First-principles data

cubic Cd$_3$Sn [Pm$\bar{3}$m], (110) slab | r2SCAN | surface formation energy: 0.3 J m-2
triclinic Zn$_4$InAl$_5$S$_{12}$ [P1], (01$\bar{1}$) slab | r2SCAN | surface formation energy: 0.6 J m-2